## binding of neutral C10H16N2O8 to [NbO(OH)3(H2O)2] in water yielding [NbO(C10H13N2O8)(H2O)] and 4 H2O, ligand, in any protonation state: ethylenediaminetetraacetate
r2SCAN-D4/SMD//B3LYP-D4 with no outer waters results
remark: not checked against measurements, and ωB97M-V/SMD's mean absolute error on binding constants is 9.3 log units
logarithm of the equilibrium constant (log_10 K) at 25 °C: 13.0

## the aqueous equilibrium [ReO3(OH)(H2O)] + C2H2O4 ⇌ [ReO3(C2HO4)(H2O)2], ligand, in any protonation state: oxalate
PBE0-D3(BJ)/SMD//B3LYP-D4 with no outer waters results
remark: not checked against measurements, and ωB97M-V/SMD's mean absolute error on binding constants is 9.3 log units
logarithm of the equilibrium constant (log_10 K) at 25 °C: -3.6

## binding of neutral C7H5NO4 to [Zr(OH)4(H2O)2] in water yielding [Zr(C7H3NO4)(OH)2(H2O)2] and 2 H2O, ligand, in any protonation state: dipicolinate
r2SCAN-D4/SMD//B3LYP-D4 with no outer waters results
remark: not checked against measurements, and ωB97M-V/SMD's mean absolute error on binding constants is 9.3 log units
logarithm of the equilibrium constant (log_10 K) at 25 °C: 18.0

## binding of neutral C5H8O2 to [Zr(C5H7O2)(OH)3(H2O)] in water yielding [Zr(C5H7O2)2(OH)2] and 2 H2O, ligand, in any protonation state: acetylacetonate
r2SCAN-D4/SMD//B3LYP-D4 with no outer waters results
remark: not checked against measurements, and ωB97M-V/SMD's mean absolute error on binding constants is 9.3 log units
logarithm of the equilibrium constant (log_10 K) at 25 °C: 7.5

## aqueous equilibrium [Ge(HPO4)(OH)3]⁻ + H3PO4 + H2O ⇌ [Ge(H2PO4)2(OH)3(H2O)]⁻, ligand, in any protonation state: phosphate
ωB97M-V/SMD//B3LYP-D4 with 12 explicit outer waters results
remark: not checked against measurements, and ωB97M-V/SMD's mean absolute error on binding constants is 2.5 log units
logarithm of the equilibrium constant (log_10 K) at 25 °C: 5.5
ΔrG° at 25 °C: -31.5 kJ mol⁻¹

## reaction [Hf(C2H5NO2)(OH)2(H2O)3]²⁺ + C2H5NO2 ⇌ [Hf(C2H4NO2)(C2H5NO2)(OH)(H2O)3]²⁺ + H2O in aqueous solution, ligand, in any protonation state: glycinate
ωB97M-V/SMD//B3LYP-D4 with no outer waters results
remark: not checked against measurements, and ωB97M-V/SMD's mean absolute error on binding constants is 9.3 log units
logarithm of the equilibrium constant (log_10 K) at 25 °C: 3.7
ΔrG° at 25 °C: -21.2 kJ mol⁻¹

## [WO4]2- + C2H5NO2 = [WO3(C2H3NO2)]2- + H2O (aqueous), ligand, in any protonation state: acetohydroxamate
ωB97M-V/C-PCM//B3LYP-D4 with no outer waters results
remark: not checked against measurements, and ωB97M-V/SMD's mean absolute error on binding constants is 9.3 log units
logarithm of the equilibrium constant (log_10 K) at 25 °C: 3.2

## aqueous ligand substitution [TeO(OH)2(H2O)] + C3H4O4 → [Te(C3H3O4)(OH)3] + H2O, ligand, in any protonation state: malonate
r2SCAN-D4/SMD//B3LYP-D4 with no outer waters results
remark: not checked against measurements, and ωB97M-V/SMD's mean absolute error on binding constants is 9.3 log units
logarithm of the equilibrium constant (log_10 K) at 25 °C: 6.2

## aqueous [As(C2O4)(OH)4]⁻ + C2H2O4 ⇌ [As(C2O4)2(OH)2]⁻ + 2 H2O, ligand, in any protonation state: oxalate
r2SCAN-D4/SMD//B3LYP-D4 with no outer waters results
remark: not checked against measurements, and ωB97M-V/SMD's mean absolute error on binding constants is 9.3 log units
logarithm of the equilibrium constant (log_10 K) at 25 °C: 3.7

## aqueous ligand substitution [ReO3(OH)(H2O)] + C6H6O2 → [ReO3(C6H5O2)(H2O)] + H2O, ligand, in any protonation state: catecholate
r2SCAN-D4/SMD//B3LYP-D4 with no outer waters results
remark: not checked against measurements, and ωB97M-V/SMD's mean absolute error on binding constants is 9.3 log units
logarithm of the equilibrium constant (log_10 K) at 25 °C: -1.1

## [Hf(OH)6]2- + C2H6O2 = [Hf(C2H5O2)(OH)5]2- + H2O (aqueous), ligand, in any protonation state: ethylene glycol
r2SCAN-D4/SMD//B3LYP-D4 with no outer waters results
remark: not checked against measurements, and ωB97M-V/SMD's mean absolute error on binding constants is 9.3 log units
logarithm of the equilibrium constant (log_10 K) at 25 °C: 1.6

## [TiO(H2O)5]²⁺ + C2H5NO2 = [Ti(C2H4NO2)(OH)(H2O)3]²⁺ + 2 H2O (aqueous), ligand, in any protonation state: acetohydroxamate
r2SCAN-D4/SMD//B3LYP-D4 with 12 explicit outer waters results
remark: not checked against measurements, and ωB97M-V/SMD's mean absolute error on binding constants is 2.5 log units
logarithm of the equilibrium constant (log_10 K) at 25 °C: 8.3

## uptake of one H3PO4 by aqueous [As(HPO4)(OH)4]⁻ to form [As(H2PO4)2(OH)4]⁻, ligand, in any protonation state: phosphate
PBE0-D3(BJ)/SMD//B3LYP-D4 with no outer waters results
remark: not checked against measurements, and ωB97M-V/SMD's mean absolute error on binding constants is 9.3 log units
logarithm of the equilibrium constant (log_10 K) at 25 °C: 1.1

## uptake of one C9H7NO by aqueous [SiO(OH)3]⁻ to form [Si(C9H6NO)(OH)4]⁻, ligand, in any protonation state: 8-hydroxyquinolinate
r2SCAN-D4/SMD//B3LYP-D4 with 12 explicit outer waters results
remark: not checked against measurements, and ωB97M-V/SMD's mean absolute error on binding constants is 2.5 log units
logarithm of the equilibrium constant (log_10 K) at 25 °C: -3.2

## formation of [TaO(C2H4NO2)2(OH)2]⁻ and H2O from [TaO(C2H4NO2)(OH)3]⁻ and C2H5NO2 in aqueous media, ligand, in any protonation state: glycinate
ωB97M-V/SMD//B3LYP-D4 with 12 explicit outer waters plus a DLPNO-CCSD(T) correction found without them results
remark: not checked against measurements, and ωB97M-V/SMD's mean absolute error on binding constants is 2.5 log units
logarithm of the equilibrium constant (log_10 K) at 25 °C: 1.8

## aqueous ligand substitution [TaO(OH)3(H2O)2] + C5H9NO2 → [Ta(C5H9NO2)(OH)5] + H2O, ligand, in any protonation state: L-prolinate
PBE0-D3(BJ)/SMD//B3LYP-D4 with no outer waters results
remark: not checked against measurements, and ωB97M-V/SMD's mean absolute error on binding constants is 9.3 log units
logarithm of the equilibrium constant (log_10 K) at 25 °C: 3.1

## aqueous equilibrium [Zr(OH)4(H2O)2] + H3P2O7⁻ + H⁺ ⇌ [Zr(P2O7)(H2O)6], ligand, in any protonation state: pyrophosphate
LC-ωPBE-D3(BJ)/SMD//B3LYP-D4 with no outer waters and a literature proton hydration energy results
remark: not checked against measurements, and ωB97M-V/SMD's mean absolute error on binding constants is 9.3 log units
logarithm of the equilibrium constant (log_10 K) at 25 °C: 18.3

## aqueous [TaO(OH)4(H2O)]⁻ + C4H6O5 ⇌ [Ta(C4H3O5)(OH)3]⁻ + 3 H2O, ligand, in any protonation state: L-malate
r2SCAN-D4/SMD//B3LYP-D4 with 12 explicit outer waters results
remark: not checked against measurements, and ωB97M-V/SMD's mean absolute error on binding constants is 2.5 log units
logarithm of the equilibrium constant (log_10 K) at 25 °C: 12.3

## aqueous ligand substitution [MoO(OH)3(H2O)] + C5H8O2 → [MoO(C5H7O2)(OH)2(H2O)] + H2O, ligand, in any protonation state: acetylacetonate
ωB97M-V/C-PCM//B3LYP-D4 with no outer waters results
remark: not checked against measurements, and ωB97M-V/SMD's mean absolute error on binding constants is 9.3 log units
logarithm of the equilibrium constant (log_10 K) at 25 °C: 6.3

## the aqueous equilibrium [Pt(OH)4(H2O)2] + C3H4N2 ⇌ [Pt(C3H4N2)(OH)4(H2O)] + H2O, ligand, in any protonation state: pyrazole
ωB97M-V/SMD//B3LYP-D4 with 12 explicit outer waters plus a DLPNO-CCSD(T) correction found without them results
remark: not checked against measurements, and ωB97M-V/SMD's mean absolute error on binding constants is 2.5 log units
logarithm of the equilibrium constant (log_10 K) at 25 °C: 9.4

## aqueous ligand substitution [Hf(C5H7O2)(OH)3(H2O)] + C5H8O2 → [Hf(C5H7O2)2(OH)2(H2O)] + H2O, ligand, in any protonation state: acetylacetonate
PBE0-D3(BJ)/SMD//B3LYP-D4 with 12 explicit outer waters results
remark: not checked against measurements, and ωB97M-V/SMD's mean absolute error on binding constants is 2.5 log units
logarithm of the equilibrium constant (log_10 K) at 25 °C: 5.4

## the aqueous equilibrium [Ge(OH)5]⁻ + C2H5NO2 ⇌ [Ge(C2H3NO2)(OH)3]⁻ + 2 H2O, ligand, in any protonation state: acetohydroxamate
PBE0-D3(BJ)/SMD//B3LYP-D4 with no outer waters results
remark: not checked against measurements, and ωB97M-V/SMD's mean absolute error on binding constants is 9.3 log units
logarithm of the equilibrium constant (log_10 K) at 25 °C: 5.9

## the aqueous equilibrium [Zr(OH)2(H2O)6]²⁺ + C2H6O2 ⇌ [Zr(C2H5O2)(OH)(H2O)5]²⁺ + 2 H2O, ligand, in any protonation state: ethylene glycol
PBE0-D3(BJ)/SMD//B3LYP-D4 with 12 explicit outer waters results
remark: not checked against measurements, and ωB97M-V/SMD's mean absolute error on binding constants is 2.5 log units
logarithm of the equilibrium constant (log_10 K) at 25 °C: 4.6

## [Hf(OH)2(H2O)6]²⁺ + C10H16N2O8 = [Hf(C10H14N2O8)(H2O)2]²⁺ + 6 H2O (aqueous), ligand, in any protonation state: ethylenediaminetetraacetate
r2SCAN-D4/SMD//B3LYP-D4 with 12 explicit outer waters results
remark: not checked against measurements, and ωB97M-V/SMD's mean absolute error on binding constants is 2.5 log units
logarithm of the equilibrium constant (log_10 K) at 25 °C: 14.4